OH-terminated amorphous InGaZnO$_4$ (6.9 OH nm⁻²), those unreacted O-H bonds that were held in place (3 per cell) around the step O-H* + MoO2Cl2 → O-MoO2Cl* + HCl, computational cell 1.2 nm² in area by finite-field PBEsol (remark: not checked against measurements; one small patch, and a learned potential made the glass; the product may have lower forms; each bond is taken as a local mode) => summed infrared intensity of their stretches (after the step, field normal to the surface) 46 km/mol
amorphous In-Zn oxide (In:Zn = 2:1), In atom (bonded to 5 O; 3.91 Å from the defect) at two interstitial H from a split H2 (charge 0; as one H on metal and a hydroxyl; the metals nearest to either H are Zn at 1.7 Å, In at 2.1 Å, In at 2.6 Å, In at 2.8 Å and In at 2.9 Å) by HSE06 on r2SCAN geometries (remark: such values missed their lab check, which had only other elements; a learned potential made the glass; the sign means little, as η is near 1) => quadrupole coupling C_Q of ¹¹⁵In 183 MHz
reaction ZrF* + H* → Zr* + HF* on Al-terminated D023-ZrAl3(110) by r2SCAN+rVV10//rev-vdW-DF2 (remark: the same calculation in rev-vdW-DF2 missed its lab check; the saddle is only one stage's, and another may be higher; DFT didn't follow the whole path) => activation barrier from the separately adsorbed reactants 2.70 eV
MnCl$_2$ bulk [R-3m], etch reaction MnCl2(s) + 2 H2(g) → MnH2(g) + 2 HCl(g) by ωB97M-V//r2SCAN+rVV10 (remark: only r2SCAN+rVV10 has a lab check's verdict) => overall reaction energy per atom removed 5.91 eV
surface reaction CO(ads) → C(ads) + O(ads) on Al/Co-terminated CoAl(110) with 6.6 CO per nm² coadsorbed, slab area 0.91 × 10⁻¹⁴ cm² per cell by optB88-vdW//rev-vdW-DF2 (remark: not checked against measurements; the layer rearranges into a higher form than its reference, and a lower one may exist) => reaction energy (each species adsorbed separately) -0.14 eV
Si$_2$N$_2$O [Cmc2$_1$, #36], sinoite, cell setting a > b > c, stretched along [010] with the remaining stresses relaxed by DFT (r2SCAN) => shortest Si-N distance (among the unstrained crystal's neighbours, at the highest stress) 1.7 Å, longest Si-N distance (among the unstrained crystal's neighbours, at the highest stress) 2.01 Å, shortest Si-O distance (among the unstrained crystal's neighbours, at the highest stress) 1.62 Å, longest Si-O distance (among the unstrained crystal's neighbours, at the highest stress) 1.62 Å
reaction SiF$_3$CH$_3$* → CH$_3$* + SiF$_3$* on Mo/Si-terminated tetragonal MoSi$_2$(110) by harmonic transition-state theory on RPBE//rev-vdW-DF2 (remark: DFT didn't follow the whole path) => log10 of the backward rate constant in s⁻¹ (300 °C, per site at unit coverages) 1.4, log10 of the reaction probability per collision from the gas (300 °C) -17.1
a-In-Ga-O (cation ratio In:Ga = 1:5), O atom (neighbours Ga at 1.96 Å (which has 4 O), Ga at 1.97 Å (4 O), In at 2.18 Å (5 O), In at 2.38 Å (6 O); 2.25 Å from the defect) at an O vacancy (charge +2; the missing O was bonded to 1 In and 2 Ga; nearest metals Ga at 2.1 Å, In at 2.3 Å, Ga at 3.1 Å, Ga at 3.5 Å and In at 3.6 Å), broadening of 1 eV, energy axis shifted so the ZnO peak matches experiment by r2SCAN with half a core hole (remark: not checked against measurements; a learned potential made the glass) => peak cross-section of the O K-edge absorption (1st of 3 peaks) 1.88 Mb, peak cross-section of the O K-edge absorption (2nd of 3 peaks) 0.84 Mb, peak cross-section of the O K-edge absorption (3rd of 3 peaks) 0.69 Mb
hydroxylated monoclinic HfO2(-111), with 2.3 terminal OH and 2.3 bridging OH per nm², W atom (in Cl5W; bonded to 5 Cl, and to O of the surface) of reacted WCl6 (split into Cl5W (on Hf and O) and Cl (on Hf)), coverage 0.76 per nm² by PBEsol ΔSCF on r2SCAN+rVV10 geometries (remark: its lab check passed, but had no case like this; its calibration, in a metal, may not carry over; other products may be lower; less sure, as electrons probably drifted into a level that the hole pulls down; functionals disagree widely; less sure for a transition metal in a compound) => core-level W 4f7/2 binding energy (from the vacuum level of the adsorbate-free surface, calibrated to one measured line) 40.54 eV
trimethylchlorosilane adsorbed on clean TaC(100), non-dissociative adsorption, θ = 0.78 nm⁻² by rev-vdW-DF2 (remark: the same calculation in r2SCAN+rVV10 missed its lab check; at best metastable, as a reacted form is lower in r2SCAN+rVV10) => adsorption energy (negative if bound) -0.66 eV
bare rutile SnO2(110), ordered monolayer of the phosphonic acid C11H23O3P (R-PO(OH)2 → RPO3H* + H*, R = undec-10-enyl, H* on a surface anion), 3.11 molecules per nm², 2 per cell by r2SCAN+rVV10 on rev-vdW-DF2 geometries (remark: not checked against measurements; sensitive to the slab's thickness; a proton has passed between the heads, so the equation gives their average form) => reaction energy per molecule (from the uncoated surface and the gas, negative if favourable) -4.51 eV
GaN, zinc–vacancy complex (ZnGa–VGa), total magnetization (μB): 2 for q = 0, 3 for q = -1, metastable minimum for q = 0 by DD-r2SCAN (remark: the same atoms are lower as another defect; may be a broken-symmetry spin state; the spin is unsure; the carrier's state changes on the way, so the curve is extrapolated; the carrier changes its orbital on the way; such barriers missed their lab check, and real ones can be far lower) => Marcus capture barrier (electron capture at charge 0) 1.47 eV
the gas-phase protolysis TaH2Cp2F + HF → TaHCp2F2 + H2 by PBE0-D3(BJ)//ωB97X-D3(BJ) (remark: the same calculation in ωB97M-V missed its lab check on transition metals' reaction enthalpies) => reaction enthalpy at 298 K -81.8 kJ/mol
cubic BAs [F-43m, #216], silicon–vacancy complex (SiAs–VB), lowest formation energy configuration for each q by DD-r2SCAN (remark: not checked against measurements) => transition level above valence band (-1/-2) 1.03 eV, pressure coefficient of the transition level's height above the valence band (-1/-2) -6 meV/GPa, pressure coefficient of the transition level's depth below the conduction band (-1/-2) 0 meV/GPa
C [Fd-3m, #227], substitutional gadolinium dopant (GdC), uncharged, spin magnetic moment 1 μ$_B$ by r2SCAN + T-matrix (remark: not checked against measurements; leaves out scattering by the defect's spin or reorientation; the force constants are rough; its structure depends on the supercell's size) => lowest resonant phonon-scattering frequency (sharp or broad, from the scattering phase shifts) 2.2 THz
wurtzite-type GaN with lithium substituted on 2.08% and titanium on 4.17% of the cation sites, no applied stress, one quasirandom Ga$_{45}$Ti$_2$LiN$_{48}$ supercell, single-domain homogeneous reversal by way of the h-BN-type structure by DFT (LDA) (remark: the same calculation in r2SCAN+rVV10 missed its lab check; real films switch at far lower fields) => intrinsic coercive field from the path's steepest slope (forward) 36.1 MV/cm, intrinsic coercive field from the path's steepest slope (backward) 36.1 MV/cm
the gas-phase protolysis WOCl4 + HBr → WOBrCl3 + HCl by ωB97X-D3(BJ) => W-Cl distance (reacting bond in the first reactant) 2.28 Å, W-Cl Mayer bond order (reacting bond in the first reactant) 1.10, Hirshfeld charge on the W in the first reactant 0.69 e, H-Br distance (reacting bond in the second reactant) 1.42 Å, H-Br Mayer bond order (reacting bond in the second reactant) 0.99
TiB2 [P6/mmm], Fe on Ti's site by optB86b-vdW on r2SCAN geometries (remark: not checked against measurements; may not be converged with the cell's size) => solution energy (against bulk Fe and bulk Ti) 3.70 eV
Ga$_2$O$_3$ (amorphous), Ga atom (bonded to 4 O at 1.79 to 1.91 Å), pristine, quenched model 8 by HSE06 on r2SCAN geometries (remark: such values missed their lab check; a learned potential made the glass) => quadrupole coupling C_Q of ⁷¹Ga 20.6 MHz
Ir(cyclo[C(CH$_2$CH$_2$)CHCHCHCH])(1,3-chd) on the Ir(100) surface, chd: 1,3-cyclohexadiene by rev-vdW-DF2 (remark: this method missed its lab check; an adsorbate's ring lies on the surface, and has nearly left its metal; some starts fell apart, so it may be short-lived) => formation energy (against Ir(s), CH4(g) and H2(g)) 9.04 eV
Ba-substituted perovskite SrTiO$_3$ (4 Ba on Sr sites per 8 formula units), one quasi-random cell, (111) film at -2% biaxial strain, space group Cc by r2SCAN+rVV10 (remark: not checked against measurements; for one orientation of the dopants) => share of O in the valence band edge 0.99, share of Ti in the conduction band edge 0.93, share of O in the conduction band edge 0.05
bare monoclinic ZrO2(-111), reaction AlMe2(OiPr) → AlMe(OiPr)* + Me* (dissociative adsorption), 1.33 nm² cell by r2SCAN+rVV10 => Al-O distance at the transition state (a bond that the reaction forms) 1.79 Å, C-Zr distance at the transition state (a bond that the reaction forms) 2.43 Å, Al-C distance at the transition state (a bond that the reaction breaks) 2.33 Å
Co [P6$_3$/mmc, #194], randomly distributed B interstitials, 6.2 for every 100 sites of the host lattice, starting from ferromagnetic order, stationary atoms, mean over transport directions by r2SCAN + Kubo-Greenwood on PBEsol geometries (remark: not checked against measurements; functionals differ widely on it; many defects may have changed form on relaxing; not fully relaxed; this functional tends to overestimate metals' moments) => residual resistivity of one spin channel alone (spin parallel to the starting moments) 46 μΩ cm, residual resistivity of one spin channel alone (spin antiparallel to the starting moments) 140 μΩ cm
ZnO:Cd (8.33 cat%), layered hexagonal structure with the layers fixed flat, Zn$_{44}$Cd$_4$O$_{48}$ SQS supercell, one configuration, coherent with wurtzite (0001) at -1% biaxial strain by DFT (r2SCAN) (remark: not checked against measurements) => energy relative to the wurtzite film 294.5 meV per formula unit